Crystal	Case	Functional	Remark	Arrhenius parameter E_a of molecular desorption at 250 °C [eV]	log10 of the molecular desorption rate constant in s⁻¹ at 150 °C	log10 of the molecular desorption rate constant in s⁻¹ at 250 °C	log10 of the molecular desorption rate constant in s⁻¹ at 350 °C
amorphous HfO2 surface bearing 6.7 OH groups per nm²	HfCl4 adsorbed on a full inhibitor layer of HCOOH (bound by HCOOH + OH* → CHO2* + H2O; 6.7 per nm²), simulation cell cross-section 1.19 nm²	transition-state theory on ωB97M-V//r2SCAN+rVV10	not checked against measurements; one patch of a glass that a learned potential made; with estimated vibrations	1.24	3.8	6.6	8.5